Within r2SCAN+rVV10, the etch step (*N)2(*NH)SiH + HF(g) + NH3(g) → (*N)2(*NH)SiF + H2(g) + NH3(g) (HF replacing H, with NH3 as the proton's relay) on β-Si3N4(0001) with 6.0 Si-H and 6.0 NH per nm² (1.50 nm² cell) (remark: the saddle covers only part of the step) is found to have a change in outward dipole moment per cell from the initial surface to the transition state of 0.48 e Å. The etch step (*Ge)3GeH + F(g) → (*Ge)3Ge• + HF(g) (F• taking H) on H-terminated Ge(111) (one H per surface Ge atom) (1.25 nm² supercell) was studied in r2SCAN+rVV10, where its change in perpendicular dipole moment per cell from the starting surface to the end of the step (positive towards the vacuum, any evolved gas removed) equals -0.03 e Å. Within r2SCAN+rVV10, the etch step F2(g) → F (on a further Si) + F (on the site's neighbour Ge and a further Ge), with the surface's Ge-Ge parted (the first reaction of F2 near the Si-Ge back bond of (*Ge)2(*GeF)SiF) on F/Si0.5Ge0.5(100)-(2×1) at a coverage of one F on each dimer atom (at a site with one Si that starts bonded to F at 1.59, Ge at 2.38, Ge at 2.39 and Ge at 2.46 Å, 1.22 nm² cell) (remark: one random arrangement of the alloy) is found to have a change in outward dipole moment per cell from the initial surface to the transition state of -0.02 e Å, a Hirshfeld charge on the reacting Si atom at the transition state of 0.21 e and a change in outward dipole moment per cell from the initial surface to the adsorbed products of -0.03 e Å. The reaction Al(CH3)2* + H* → AlCH3* + CH4(g) (elimination from an adsorbed fragment; the group's CH3 leaves with the other site's H) at two bonded surface atoms (Al-H and N-Al(CH3)2) on otherwise clean AlN(10-10) (1.23 nm² cell) was studied in r2SCAN+rVV10 (remark: the surface rearranged as it relaxed), where its net change over the step in the simulation cell's out-of-plane dipole (positive outwards, initial surface to final surface, any gas-phase product removed) equals 0.08 e Å.